{"formula": "bare cubic TaN(100), distorted", "case": "As atom (in AsH2; bonded to 2 H, and to 2 Ta of the surface) of reacted AsH3 (split into AsH2 (on Ta) and H (on Ta)), coverage 0.65 per nm²", "xc": "r2SCAN+rVV10", "remark": "the thin slab distorts; the surface is metastable, as it has a lower form; other products may be lower", "d_min(As–H) [angstrom]": 1.50, "longest As–H bond length [angstrom]": 1.51, "bond length between adsorbate As and surface Ta [angstrom]": 2.69, "z coordinate relative to the highest non-hydrogen atom of the slab without adsorbate [angstrom]": 1.7}
{"formula": "formation of trigonal-bipyramidal [Sc(OH)2(H2O)3]⁺(aq) from octahedral [Sc(OH)2(H2O)4]⁺(aq) (both singlets)", "case": "balanced with H2O(l)", "xc": "PBE0-D3(BJ)/SMD//B3LYP-D4 with no outer waters", "remark": "not checked against measurements; a structure keeps a stray imaginary mode", "standard Gibbs energy change (ΔG°, 25 °C) [kJ mol⁻¹]": 8.1}
{"formula": "reaction RhH(PF3)4(g) + SiHCl3(g) + 1/2 H2(g) → RhSi(s) + 4 PF3(g) + 3 HCl(g)", "xc": "optB88-vdW//rev-vdW-DF2", "remark": "this method missed its lab check, putting depositions too far uphill", "electronic contribution to the reaction energy [eV]": 2.71, "Gibbs free energy of reaction at 200 °C and 1 bar partial pressure of each gas [eV]": -0.76, "Gibbs free energy of reaction at 300 °C and 1 bar partial pressure of each gas [eV]": -1.42, "Gibbs free energy of reaction at 400 °C and 1 bar partial pressure of each gas [eV]": -2.08}
{"formula": "isolated neutral Cd–Bi diatomic system", "case": "different orbitals for different spins, lowest state found", "xc": "scalar-relativistic Hartree-Fock", "remark": "unlike r2SCAN's", "net unpaired electron count at an internuclear distance of 0.6 Å": 5, "net unpaired electron count at an internuclear distance of 2.2 Å": 3, "net unpaired electron count at an internuclear distance of 2.4 Å": 3}
{"formula": "monoclinic HfO2", "sg": "#14", "case": "(H_i–Ti_Hf) defect complex, charge 0, spin 1/2, about C1 symmetry, nucleus: Hf with 7 O at 2.05 to 2.25 Å, 3.4 Å from the atom with the most spin", "xc": "HSE06", "remark": "hardly checked against measurements for such a metal; the isotropic part lacks core polarization", "principal component of A(¹⁷⁷Hf) with the smallest absolute value [MHz]": 4.10, "principal component of A(¹⁷⁷Hf) with the second-largest magnitude [MHz]": 4.35, "¹⁷⁷Hf principal hyperfine coupling constant (largest in magnitude) [MHz]": 4.72}
{"formula": "isolated neutral F–K diatomic system", "case": "zero of energy at infinitely separated atoms, lowest electronic state obtained", "xc": "scalar-relativistic r2SCAN", "remark": "not checked against measurements", "interatomic potential at 1.5 Å [eV]": 0.263, "interatomic potential at 1.6 Å [eV]": -1.837, "interatomic potential at 1.8 Å [eV]": -4.147}
{"formula": "isolated neutral In–Ba diatomic system", "case": "lowest-energy state found, ratio of the interatomic potential to the unscreened nuclear repulsion", "xc": "scalar-relativistic r2SCAN", "remark": "not checked against measurements", "screening function Φ(R = 2.4 Å)": 6.65e-05, "screening function Φ(R = 2.6 Å)": -1.59e-05, "screening function Φ(R = 2.8 Å)": -6.5e-05}
{"formula": "Cl–Si(100)(2×1) with one Si–Cl bond per dimer atom", "case": "C atom (in C3H6O2; bonded to 2 H and 2 C) of reacted EtCOOH (inserted into a surface Si-Si bond), surface coverage 0.85 nm⁻²", "xc": "HSE06 ΔSCF on r2SCAN+rVV10 geometries", "remark": "not checked against measurements; other products may be lower", "core-level C 1s binding-energy shift (relative to C bonded to 2 H and 2 C in gaseous EtCOOH) [eV]": -1.23}